Task: estimate the ωB97M-V/SMD//B3LYP-D4 result for the first transition state in the aqueous oxidation of the Si-H bond of Si(SiH3)3-H (a cluster model of silicon) by H2O2 (2 further explicit waters, etchant at 1 mol/L, multistep oxidation; at this point: Si-O forms).
Answer: Wiberg bond index of the Si–H bond to the leaving group 0.81, net atomic charge of the silicon centre from intrinsic atomic orbitals 0.14 e, charge of the departing H atom in the intrinsic atomic orbital basis -0.23 e and Si-O Wiberg bond order (forming bond) 0.20

Q: What does ωB97M-V/SMD//B3LYP-D4 give for the transition state in the aqueous oxidation of the Si-H bond of SiH3-H by peracetic acid with HF (3 further explicit waters, etchant at 1 mol/L, its parts already together, one-step oxidation; at this point: Si-O forms, H-O forms, Si-H breaks, O-O breaks and 4 H transfers)?
A: The Wiberg bond index of the Si–H bond to the leaving group is 0.63, the net atomic charge of the silicon centre from intrinsic atomic orbitals is 0.76 e, the charge of the departing H atom in the intrinsic atomic orbital basis is -0.12 e and the Si-O Wiberg bond order (forming bond) is 0.42.

Q: What does ωB97M-V/SMD//B3LYP-D4 give for the first intermediate in the aqueous cleavage of the Si-H bond of Si(OH)3-H by water (helped by NH3) (3 further explicit waters, etchant at 1 mol/L, associative path; at this point: adduct)?
A: The Wiberg bond index of the Si–H bond to the leaving group is 0.74, the net atomic charge of the silicon centre from intrinsic atomic orbitals is 1.63 e and the charge of the departing H atom in the intrinsic atomic orbital basis is -0.33 e.

Task: estimate the ωB97M-V/SMD//B3LYP-D4 result for the second transition state in the aqueous oxidation of the Si-H bond of SiF3-H by H2O2 with F⁻ (3 further explicit waters, etchant at 1 mol/L, its parts already together, multistep oxidation; at this point: Si-O forms and H transfer).
Answer: Wiberg bond index of the Si–H bond to the leaving group 0.82, net atomic charge of the silicon centre from intrinsic atomic orbitals 1.77 e, charge of the departing H atom in the intrinsic atomic orbital basis -0.24 e and Si-O Wiberg bond order (forming bond) 0.08